1. alpha-cristobalite SiO2 (101) surface carrying 4.9 × 10¹⁴ single silanols/cm², band of the symmetric Hf-O stretch of O bonded to C and Hf (mixed with the O-C stretch of CH3 bonded to O; one mode per cell) at the reacting site before the step O-Hf(OMe)3* + H2O → O-Hf(OH)(OMe)2* + MeOH (earlier: Hf(OMe)4 monomer binds at O-H and loses OMe as MeOH), 1.6 nm² cell: r²SCAN+rVV10 average bond length for the stretching mode 1.926 angstrom, Cartesian interatomic force constant along the bond 23.1 eV/Å²
2. clean Si(100)-p(2×2) with buckled dimers, band of the antisymmetric Si-C stretch of CH3 bonded to Si (mixed with the rock of CH3 bonded to Si; the higher in wavenumber of 2 such; one mode per cell) at the reacting site after the step SiMe3Cl → SiMe3* + Cl*, 1.2 nm² cell: DFT-PBEsol (remark: the product may have lower forms) average bond length for the stretching mode 1.874 angstrom
3. bare Ru(0001), band of the antisymmetric Ru-C stretch of CH2 bonded to three Ru (the lower in wavenumber of 2 such; one mode per cell) at the reacting site after the step Me* → CH2* + H* (earlier: Me is adsorbed alone), 1.0 nm² cell: r²SCAN+rVV10 (remark: the product may have lower forms) average bond length for the stretching mode 2.138 angstrom, Cartesian interatomic force constant along the bond 6.4 eV/Å²